Simulation summary

Task: estimate the r2SCAN result for triclinic Cu3(AsO4)2 (P-1).
Answer: average discharge voltage to a 1.5 V cutoff vs. Li metal 3.23 V, capacity for lithium uptake on discharge to 1.5 V 343 mAh/g, volumetric change when discharged against lithium to a 1.5 V cut-off 29 % and maximum relative contribution of copper reduction to the capacity 100 %

Task: estimate the r2SCAN result for CuP2O6 (C2) (metal: Li, role: cathode).
Answer: average discharge voltage to a 1.5 V cutoff vs. Li metal 3.00 V, capacity for lithium uptake on discharge to 1.5 V 545 mAh/g and volumetric change when discharged against lithium to a 1.5 V cut-off 17 %